Simulation summary

In-Ga-Zn oxide (amorphous, 1:3:6 metal atomic ratio), O atom (bonded to 1 Ga and 3 Zn; 3.16 Å from the defect) at an O vacancy (charge +2; the missing O was bonded to 1 Ga and 3 Zn; nearest metals Zn at 1.9 Å, Zn at 2.4 Å, Ga at 2.8 Å, Zn at 3.0 Å and Zn at 3.1 Å) | LAK on r²SCAN geometries (remark: such values missed their lab check; a learned potential made the glass) | quadrupole coupling C_Q of ¹⁷O: 1.55 MHz
a-InGaZnO₄ at a low density of 5.53 g/cm³, O atom (bonded to 1 In, 1 Ga and 2 Zn; 3.21 Å from the defect) at an O vacancy holding two H (charge 0; as two H on metals; the missing O was bonded to 4 In; nearest metals In at 2.1 Å, In at 2.3 Å, In at 2.3 Å, In at 2.5 Å and Zn at 3.5 Å) | LAK on r²SCAN geometries (remark: such values missed their lab check; a learned potential made the glass; the structure isn't a minimum in HSE06) | quadrupole coupling C_Q of ¹⁷O: -3.22 MHz
In-Ga-Zn oxide (amorphous, 4:1:1 metal atomic ratio), O atom (bonded to 2 In and 2 Ga at 1.93 to 2.18 Å), non-defective cell, melt-quench realization 3 | LAK on r²SCAN geometries (remark: such values missed their lab check; a learned potential made the glass) | quadrupole coupling C_Q of ¹⁷O: -3.22 MHz
amorphous In2O3, O atom (bonded to 4 In; 3.22 Å from the defect) at interstitial H (charge -1; as H on metal; nearest metals In at 1.8 Å, In at 2.0 Å, In at 2.8 Å, In at 3.2 Å and In at 3.3 Å) | HSE06 on r²SCAN geometries (remark: such values missed their lab check; a learned potential made the glass; usually not the lowest form at this charge) | quadrupole coupling C_Q of ¹⁷O: 1.90 MHz